We ran r²SCAN+rVV10 on triclinic Ru₂SO₆ in P1̄ and found that its volume is 12.8 Å³/atom.
When monoclinic Sb₂SiSe₅ in C2/m is calculated with r²SCAN+rVV10, the volume is 27.7 Å³/atom.
We ran r²SCAN+U on columbite-type Ti₂ZrO₆ and found that its volume is 10.6 Å³/atom.
We ran r²SCAN on AgZn5C3 in P-3 and found that its volume is 13.1 Å³/atom.